Compound & Space group & System & Theory & Remark & (0/-1) charge transition level above the VBM at -2% biaxial strain in the (001) plane [eV] \\
\hline
4H-silicon carbide & #186 & oxygen substitutional on carbon paired with a scandium substitutional on silicon, lowest-energy configuration for each charge state & DFT-HSE06 & a charge isn't stable at this strain; not checked against measurements & 2.355 \\